| crystal | symmetry | system | method | remark | result |
|---|---|---|---|---|---|
| polar orthorhombic HfO2 | Pca2_1, no. 29 | Sr_Hf–Sr_Hf complex, most favourable atomic arrangement for each defect charge | DD-r2SCAN | not checked against measurements | transition level above valence band (0/-1) 1.32 eV; pressure coefficient of the transition level's height above the valence band (0/-1) 4 meV/GPa; pressure coefficient of the transition level's depth below the conduction band (0/-1) 7 meV/GPa |
| luzonite-type Ga3AlAs4 | - | Nb_Al, chemically ordered alloy | r2SCAN with HSE06 band edges | less sure for a partly filled d or f shell; a charge may not be stable | transition level above valence band (+2/+1) 0.07 eV; transition level below conduction band (+2/+1) 1.60 eV |
| orthorhombic Sb2Se3 | Pnma, no. 62 | vanadium-for-antimony substitution, 4c site, 5-fold coordinated by selenium, average site–Se distance 2.84 Å | DD-RSH-CAM | less sure for a partly filled d or f shell; this method missed its lab check | transition level above valence band (0/-1) 0.44 eV; transition level below conduction band (0/-1) 0.93 eV |
| Fe substitutional at the Hf site of freestanding single-layer 1T-HfSe2 | - | - | rev-vdW-DF2 | a shallow level, mostly set by the cell's size; depends on the cell's size; such values missed their lab check | transition level above valence band (0/-1) 0.19 eV; transition level below conduction band (0/-1) 0.38 eV; transition level relative to the vacuum level (0/-1) -5.50 eV |
| zinc-blende SiGe | - | V_Si–H_i complex, alloy with ordered site occupancy, spin-only moment 0 μ_B at charge state +1, 1 μ_B at charge state 0 | DD-r2SCAN | - | transition level above valence band (+1/0) 0.07 eV; transition level below conduction band (+1/0) 1.02 eV |
| InGaZnO4 | P2/m | Si on Ga's site next to Zn on Ga's site, with its cations ordered, net spin 1 μB at charge +1 and 0 μB at charge 0 | HISS | this method missed its lab check | transition level above valence band (+1/0) 0.84 eV; transition level below conduction band (+1/0) 3.20 eV |
| 4H-SiC | P63mc | vanadium (V, which isn't a vacancy) on Si's site next to interstitial H, on the quasi-cubic site of Si, net spin 0 μB at charge +2 and 1 μB at charge +1 | HISS | this method missed its lab check | transition level above valence band (+2/+1) 0.59 eV; transition level below conduction band (+2/+1) 3.09 eV |
| beta-Ga2O3 | C2/m, no. 12 | Mg_Ga–Zn_Ga complex, most favourable atomic arrangement for each defect charge | hybrid DFT (HSE06) | the spin is unsure; not checked against measurements | transition level above valence band (0/-1) 1.00 eV; pressure coefficient of the transition level's height above the valence band (0/-1) -9 meV/GPa; pressure coefficient of the transition level's depth below the conduction band (0/-1) 56 meV/GPa |